{"formula": "Mo(110) with adsorbed Mo(CH2CHCHCH2)3", "xc": "detailed balance with unit sticking on optB88-vdW//rev-vdW-DF2", "remark": "the same calculation in rev-vdW-DF2 missed its lab check on binding energies; some starts fell apart, so it may be short-lived", "log10(k_des/s⁻¹) at 200 °C": -49.2, "log10(k_des/s⁻¹) at 300 °C": -37.3, "log10(k_des/s⁻¹) at 400 °C": -28.9}
{"formula": "Pt(111) with adsorbed CH3NH2", "xc": "detailed balance with unit sticking on RPBE//rev-vdW-DF2", "remark": "the same calculation in rev-vdW-DF2 missed its lab check on binding energies", "log10(k_des/s⁻¹) at 200 °C": 10.8, "log10(k_des/s⁻¹) at 300 °C": 11.8, "log10(k_des/s⁻¹) at 400 °C": 12.5}
{"formula": "Ir(100) with adsorbed O2", "xc": "detailed balance with unit sticking on optB88-vdW//rev-vdW-DF2", "remark": "the same calculation in rev-vdW-DF2 missed its lab check on binding energies", "log10(k_des/s⁻¹) at 200 °C": -4.3, "log10(k_des/s⁻¹) at 300 °C": -0.6, "log10(k_des/s⁻¹) at 400 °C": 1.9}
{"formula": "SiF3N(CH3)2 on the Si-terminated ZrSi2(021) surface (axes c < a < b)", "xc": "detailed balance with unit sticking on r2SCAN+rVV10//rev-vdW-DF2", "remark": "the same calculation in rev-vdW-DF2 missed its lab check on binding energies", "log10(k_des/s⁻¹) at 200 °C": 11.6, "log10(k_des/s⁻¹) at 300 °C": 12.4, "log10(k_des/s⁻¹) at 400 °C": 12.9}
{"formula": "cyclo[CH2CH2CH2CH2CH2] adsorbed on a Si/Ti-terminated C54-TiSi2(131) slab (axes a < b < c)", "xc": "detailed balance with unit sticking on optB88-vdW//rev-vdW-DF2", "remark": "the same calculation in rev-vdW-DF2 missed its lab check on binding energies", "log10(k_des/s⁻¹) at 200 °C": 8.5, "log10(k_des/s⁻¹) at 300 °C": 9.9, "log10(k_des/s⁻¹) at 400 °C": 10.8}
{"formula": "CH3CHCH2 adsorbate on Al/Cu-terminated η2-CuAl(001) slab (axes b < c < a)", "xc": "detailed balance with unit sticking on optB88-vdW//rev-vdW-DF2", "remark": "the same calculation in rev-vdW-DF2 missed its lab check on binding energies", "log10(k_des/s⁻¹) at 200 °C": 3.2, "log10(k_des/s⁻¹) at 300 °C": 5.7, "log10(k_des/s⁻¹) at 400 °C": 7.5}
{"formula": "CH3I/ScSi(010) (Sc/Si-terminated, axis convention c < a < b)", "xc": "detailed balance with unit sticking on optB88-vdW//rev-vdW-DF2", "remark": "the same calculation in rev-vdW-DF2 missed its lab check on binding energies", "log10(k_des/s⁻¹) at 200 °C": 5.2, "log10(k_des/s⁻¹) at 300 °C": 6.8, "log10(k_des/s⁻¹) at 400 °C": 7.9}
{"formula": "AlCpCl2 adsorbed on Al-terminated Ni2Al3(10-11)", "xc": "detailed balance with unit sticking on rev-vdW-DF2", "remark": "this method missed its lab check on binding energies", "log10(k_des/s⁻¹) at 200 °C": -8.9, "log10(k_des/s⁻¹) at 300 °C": -4.5, "log10(k_des/s⁻¹) at 400 °C": -1.5}